First-principles data

WC run on Sn3Si2 in Cm (remark: doubtful: it includes the strain energy of another functional's geometry) finished: enthalpy of formation = 0.1 eV/atom
PBEsol run on AuTh in Cmcm finished: enthalpy of formation = -0.6 eV/atom
PBEsol+D3 run on CdHgZnS3 in P3m1 (remark: doubtful: it includes the strain energy of another functional's geometry) finished: enthalpy of formation = -0.6 eV/atom
r2SCAN run on GaTlSTe in Fmmm finished: enthalpy of formation = 0.0 eV/atom
r2SCAN run on V2TiBaO8 in I-4m2 (remark: doubtful: it includes the strain energy of another functional's geometry) finished: enthalpy of formation = -2.6 eV/atom
PBE run on LiHTaNbO6 in R3 finished: enthalpy of formation = -2.3 eV/atom
r2SCAN+SOC run on AlSn in P63/mmc finished: enthalpy of formation = 0.3 eV/atom
SevenNet-0 (machine-learned potential) run on Al5CuNi3Ir in P4mm finished: enthalpy of formation = -0.6 eV/atom
SCAN run on VTa4C5 in R-3m (remark: doubtful: it includes the strain energy of another functional's geometry) finished: enthalpy of formation = -0.6 eV/atom
r2SCAN run on RuHfPb2O6 in P4/mmm finished: enthalpy of formation = -1.9 eV/atom
r2SCAN+rVV10 run on CsTaSe3 in P63mc (remark: doubtful: it includes the strain energy of another functional's geometry) finished: enthalpy of formation = -1.2 eV/atom
LDA run on GaInSc2O6 in R3 (remark: doubtful: it includes the strain energy of another functional's geometry) finished: enthalpy of formation = -3.1 eV/atom